According to HSE06-D3//r2SCAN+rVV10, GeH<sub>4</sub> on chlorinated rutile TiO<sub>2</sub>(110) (2.6 terminal Cl and 2.6 bridging Cl per nm²) (coverage 0.87 per nm², intact) (remark: not checked against measurements; depends on the slab's thickness; at best metastable, as a reacted form is lower in r2SCAN+rVV10) has an adsorption energy (negative if bound) of -0.70 eV.
At the rev-vdW-DF2//r2SCAN+rVV10 level, PH<sub>3</sub> adsorbate on zinc-blende ZnS(110) carrying one H<sub>2</sub>S per outermost Zn, a third of them dissociated (SH + H) (coverage 0.82 per nm², intact) (remark: not checked against measurements) shows an adsorption energy (negative if bound) of -0.28 eV.
According to r2SCAN+rVV10//rev-vdW-DF2, AlI<sub>3</sub>* on Al-terminated θ-CuAl<sub>2</sub>(001) with 8.2 Cl* per nm² already present (1.46 nm² cell) (remark: the same calculation in rev-vdW-DF2 missed its lab check on clean surfaces; the surface itself rearranges; the layer rearranges into a higher form than its reference, and a lower one may exist) has an adsorption energy (negative if bound) of -0.97 eV.
At the ωB97M-V//r2SCAN+rVV10 level, TaCl<sub>5</sub> adsorbed on the hydroxylated monoclinic HfO<sub>2</sub> (001) surface (7.6 bridging OH/nm²) (coverage 0.95 per nm², intact) (remark: not checked against measurements) shows an adsorption energy (negative if bound) of -2.57 eV.